Simulation summary

compound  system  theory  remark  tr(ε∞)/3
P42/nmc tetragonal HfO2, Eu on 6.25% of cation sites, compensating O vacancies on 1.56% of O sites  fully relaxed, single Hf30Eu2O63 SQS  DFT (PBEsol)  not checked against measurements; the tetragonal cell is distorted, and is tetragonal only on average; the cell is held, and may deform if free  5.12
vacancy-compensated P21/c HfO2 with 6.25 cation% Sr and 3.12% of the O sites empty (dopants filling adjacent cation layers in sequence, layer normal along c of the polar phase)  Hf30Sr2O62 supercell, zero stress  DFT (PBEsol)  not checked against measurements  4.83
monoclinic (P21/c) HfO2 with Si on 6.25% of the cation sites  stress-free, one quasi-random Hf30Si2O64 cell  r2SCAN+rVV10  not checked against measurements  4.48
tetragonal (P42/nmc) Hf0.5Zr0.5O2 with Ba on 6.25% of the cation sites and compensating vacancies on 3.12% of the O sites  stress-free, one quasi-random Hf15Zr15Ba2O62 cell  DFT (PBEsol)  not checked against measurements; the tetragonal cell is distorted, and is tetragonal only on average  5.25
polar orthorhombic (Pca21) ZrO2 with Se on 1.56% of the anion sites  stress-free, Zr32O63Se cell  r2SCAN+rVV10  not checked against measurements  5.21
La,F-codoped monoclinic Hf0.5Zr0.5O2 (P21/c) with La on 6.25% of cation sites and F on 3.12% of anion sites  fully relaxed, single Hf15Zr15La2O62F2 SQS  r2SCAN+rVV10  not checked against measurements  4.65
polar orthorhombic (space group No. 29) HfO2 co-substituted with La (3.12% of cation sites) and Al (3.12% of cation sites) plus compensating O-site vacancies (1.56% of O sites)  fully relaxed, single Hf30LaAlO63 SQS  hybrid DFT (HSE06)  not checked against measurements  4.38
polar orthorhombic (Pca21) Hf0.5Zr0.5O2 with Ca on 6.25% of the cation sites and Nb on 12.5% of the cation sites  stress-free, one quasi-random Hf13Zr13Nb4Ca2O64 cell  DFT (r2SCAN)  not checked against measurements  5.00
t-Hf0.5Zr0.5O2 (P42/nmc)  polar-phase (001) in-plane lattice, ε∥ = -2%, this phase in its lowest-energy epitaxial orientation, single quasirandom Hf16Zr16O64 supercell  DFT (r2SCAN)  not checked against measurements  4.91
cation-codoped polar orthorhombic ZrO2 containing La (12.5% of cation sites) and Ta (12.5% of cation sites)  fully relaxed, single Zr24La4Ta4O64 SQS  DFT (r2SCAN)  not checked against measurements; the polar phase is strongly distorted  4.93
P21/c-phase ZrO2 with 6.25% of cation sites Y, 3.12% of cation sites Ti and 1.56% of O sites vacant to compensate charge  fully relaxed, single Zr29Y2TiO63 SQS  DFT (LDA)  not checked against measurements  5.24
polar orthorhombic HfO2 (space group 29) with cation-site Ni at 3.12% and compensating O vacancies on 1.56% of the O sublattice  fully relaxed, single Hf31NiO63 SQS  hybrid DFT (HSE06)  not checked against measurements  4.38
HfO2, polar orthorhombic phase (Pca21)  fully relaxed cell  DFT (r2SCAN)  not checked against measurements  4.71
P21/c Hf0.5Zr0.5O2 with 6.25% of the cations replaced by Eu, charge-balanced by O vacancies at 1.56% site concentration  fully relaxed, single Hf15Zr15Eu2O63 SQS  hybrid DFT (HSE06)  not checked against measurements  4.33
monoclinic (P21/c) ZrO2 with Y on 6.25% of the cation sites, Ce on 3.12% of the cation sites and compensating vacancies on 1.56% of the O sites  stress-free, one quasi-random Zr29Y2CeO63 cell  DFT (PBEsol)  not checked against measurements  5.30
HfO2, tetragonal, S.G. P42/nmc, cation sites 3.12% Al and 3.12% V  fully relaxed, single Hf30AlVO64 SQS  r2SCAN+rVV10  not checked against measurements; the tetragonal cell is distorted, and is tetragonal only on average  4.78
P42/nmc tetragonal Hf0.5Zr0.5O2, Gd on 12.5% of cation sites, compensating O vacancies on 3.12% of O sites  polar-phase (001) in-plane lattice, ε∥ = 0%, this phase in its lowest-energy epitaxial orientation, single quasirandom Hf14Zr14Gd4O62 supercell  r2SCAN+rVV10  not checked against measurements; the tetragonal cell is distorted, and is tetragonal only on average  4.82
P21/c Hf0.5Zr0.5O2 with 9.38% of the cations replaced by Mn, charge-balanced by O vacancies at 4.69% site concentration  fully relaxed, single Zr15Hf14Mn3O61 SQS  DFT (PBEsol)  not checked against measurements  5.15
polar orthorhombic (space group No. 29) ZrO2 co-substituted with La (12.5% of cation sites) and Ce (6.25% of cation sites) plus compensating O-site vacancies (3.12% of O sites)  fully relaxed, single Zr26La4Ce2O62 SQS  r2SCAN+rVV10  not checked against measurements; the polar phase is strongly distorted  5.08
Ta,N-codoped monoclinic ZrO2 (P21/c) with Ta on 12.5% of cation sites and N on 6.25% of anion sites  fully relaxed, single Zr28Ta4O60N4 SQS  DFT (PBEsol)  not checked against measurements  5.67
monoclinic (P21/c) HfO2 with Gd on 6.25% of the cation sites, Ce on 3.12% of the cation sites and compensating vacancies on 1.56% of the O sites  stress-free, one quasi-random Hf29Gd2CeO63 cell  DFT (LDA)  not checked against measurements  5.04
polar orthorhombic (Pca21) ZrO2 with Mo on 6.25% of the cation sites and compensating vacancies on 3.12% of the cation sites  stress-free, one quasi-random Zr29Mo2O64 cell  r2SCAN+rVV10  not checked against measurements  5.22
P42/nmc tetragonal ZrO2, Sc on 6.25% of cation sites, compensating O vacancies on 1.56% of O sites  polar-phase (111) in-plane lattice, ε∥ = -1%, this phase in its lowest-energy epitaxial orientation, single quasirandom Zr30Sc2O63 supercell  DFT (r2SCAN)  not checked against measurements  5.03
polar orthorhombic HfO2 (space group 29) with cation-site Y at 18.8% and compensating O vacancies on 4.69% of the O sublattice  fully relaxed, single Hf26Y6O61 SQS  DFT (PBEsol)  not checked against measurements; the polar phase is strongly distorted  4.92